transition-state theory on optB88-vdW//r2SCAN+rVV10 (no better than guessing on published processes) run on uncovered Ru(0001) vs. NH2/NH-terminated amorphous Si3N4 (4.3 and 4.3 per nm² respectively), initial uptake of bis(ethylcyclopentadienyl)ruthenium after the inhibitor butylamine (100 Pa; a full layer wherever it stays), precursor partial pressure 10 Pa (remark: r2SCAN+rVV10 missed its lab check on sticking probabilities; first steps on ideal surfaces, not a film's selectivity; one patch of a glass that a learned potential made; the slab has a lower form; this approach missed its lab check on selectivity; uptake on Ru(0001) is rough; uptake on Si3N4 is rough) finished: decadic logarithm of the uptake rate ratio r(Ru(0001))/r(Si3N4) at 250 °C = 9.8, decadic logarithm of the uptake rate ratio r(Ru(0001))/r(Si3N4) at 350 °C = 9.8